Simulation summary

## interstitial C atom close to the interface between SiO2 and 4H-SiC(11-20), 6.4 Å into the 4H-SiC from interface 1, bonded to 1 C + 2 Si at charge +2, bonded to 1 C + 3 Si at charge -2
HISS results
remark: one site in one model; shallow levels aren't counted
stable charge with the Fermi level at the VBM of 4H-SiC: 2 e
stable charge with the Fermi level at the CBM of 4H-SiC: -2 e

## near-interface C dangling bond backed by three Si, Al2O3 on 4H-SiC(0001), interface 2 (Al2O3 on the carbon face, (000-1), of 4H-SiC), 1.1 Å into the 4H-SiC
HISS results
remark: one site in one model; shallow levels aren't counted
stable charge with the Fermi level at the VBM of 4H-SiC: 0.00 e
stable charge with the Fermi level at the CBM of 4H-SiC: -1 e